Calculations on the recoil ejection of O from the surface of α-cristobalite SiO2(101) with 4.9 Si-H per nm² (12.53 eV primary knock-on atom O, 1.34 Å deeper than the outermost atom, 2 O–Si bonds to the slab, directed along the normal toward vacuum, 1.63 nm² cell, 0 K, one simulation) with r2SCAN molecular dynamics yield an O height change z(4.49 fs) − z(0) of 0.54 Å, an O height change z(9.61 fs) − z(0) of 1.07 Å, an O height change z(15 fs) − z(0) of 1.51 Å, an O height change z(23.51 fs) − z(0) of 2.01 Å, an O height change z(34.95 fs) − z(0) of 2.51 Å and an O height change z(51.24 fs) − z(0) of 3.00 Å.
With r2SCAN molecular dynamics, we obtain for the recoil ejection of O from the surface of fluorinated monoclinic HfO2(001), with 7.6 bridging F per nm² (12.16 eV primary knock-on atom O, 1.71 Å deeper than the outermost atom, 3 O–Hf bonds to the slab, directed along the normal toward vacuum, 1.06 nm² cell, 0 K, one simulation) an O height change z(45.47 fs) − z(0) of 3.55 Å, an O height change z(58.73 fs) − z(0) of 4.07 Å and an O height change z(74.39 fs) − z(0) of 4.58 Å.
Calculations on the recoil ejection of O from the surface of bare wurtzite ZnO(10-10) (PKA: outermost O with 3 O–Zn bonds to the surface, E_PKA = 7.07 eV, direction: outward normal, cell: 1.34 nm², temperature: 0 K, one trajectory) with r2SCAN molecular dynamics yield an O height change z(5.95 fs) − z(0) of 0.54 Å, an O height change z(12.71 fs) − z(0) of 1.07 Å, an O height change z(19.88 fs) − z(0) of 1.50 Å, an O height change z(30.82 fs) − z(0) of 2.01 Å, an O height change z(43.82 fs) − z(0) of 2.50 Å and an O height change z(61.75 fs) − z(0) of 3.03 Å.
Calculations on the recoil ejection of O from the surface of initially bare TiN(100), then modified (N replaced by O: 8.4 per nm²) (9.712 eV primary knock-on atom O, 0.18 Å deeper than the outermost atom, 5 O–Ti bonds to the slab, directed along the normal toward vacuum, 0.71 nm² cell, 0 K, one simulation) with r2SCAN molecular dynamics yield an O height change z(5.03 fs) − z(0) of 0.54 Å, an O height change z(10.28 fs) − z(0) of 1.08 Å, an O height change z(15.07 fs) − z(0) of 1.52 Å, an O height change z(21.73 fs) − z(0) of 2.05 Å, an O height change z(29.98 fs) − z(0) of 2.58 Å and an O height change z(38.29 fs) − z(0) of 3.02 Å.